Calculated properties

With rev-vdW-DF2, we obtain for an ordered monolayer of the amine C8H19N (R-NH2 → RNH2*, R = octyl) on bare Ni(111) substrate (5.5 molecules per nm², 2 per cell) (remark: not checked against measurements; uncertain by about 0.2 μB; not every molecule is bonded to the surface) a change in slab spin moment due to the molecular overlayer (ferromagnetic state) of -0.2 μB per molecule. Calculations on an ordered monolayer of the alkyne C20H38 (R-C≡CH → RCC* + ½ H2, R = octadecyl) on bare Co(0001) substrate (4.76 molecules per nm², 1 per cell) with rev-vdW-DF2 (remark: not checked against measurements; uncertain by about 0.2 μB) yield a change in slab spin moment due to the molecular overlayer (ferromagnetic state) of -1.9 μB per molecule.